Simulation summary

Formula & Symmetry & System & Method & Remark & Electron affinity χ [eV] \\
\hline
BiIn$_{2}$O$_{5}$ & #15 & (1 1 0) slab, slab thickness = 10.0 Å & PBEsol+D3(BJ) & doubtful: the cells may differ in a second way, such as a distortion that only some of them made, so their differences needn't come from the stated change & 5.55 \\
Ca2ZrO4 & Pbam & (010) surface, 14.7 Å film & SCAN+rVV10 & - & 1.28 \\
SnHfS$_{4}$ & #26 & nanosheet, 2L & TASK & - & 5.91 \\
CoTeI & #12 & nanosheet, 2L & HSEsol & - & 4.09 \\